Co3(C4O4)2(OH)2 [C2/m]
functional: r2SCAN meta-GGA
volume: 14.2 Å³ per atom

NbCo$_{3}$ [R-3m]
functional: r2SCAN meta-GGA
volume: 11.9 Å³ per atom

Cu$_{6}$OF$_{11}$ [P1]
functional: r2SCAN meta-GGA
volume: 11.2 Å³ per atom

Pb2InBr5 [P21/c]
functional: r²SCAN+rVV10
volume: 31.0 Å³ per atom

PmTmCl$_{3}$ [C2/m]
functional: r²SCAN+rVV10
volume: 25.9 Å³ per atom

WMo [P2$_{1}$/m]
functional: r2SCAN meta-GGA
volume: 15.8 Å³ per atom

Sc$_{2}$IrGa$_{6}$ [Cmmm]
functional: r2SCAN meta-GGA
volume: 17.0 Å³ per atom

SrBe2As2 [P-3m1]
functional: r2SCAN meta-GGA
volume: 19.1 Å³ per atom

CaGeAs [P4/nmm]
functional: r2SCAN meta-GGA
volume: 24.3 Å³ per atom

Ca$_{3}$Si$_{9}$B$_{36}$C [R3m]
functional: r2SCAN meta-GGA
volume: 10.0 Å³ per atom

KPuO(PO4) [C2/c]
functional: r²SCAN+U
volume: 15.3 Å³ per atom

Ca$_{4}$P$_{2}$Se [Fd-3m]
functional: r²SCAN+rVV10
volume: 30.9 Å³ per atom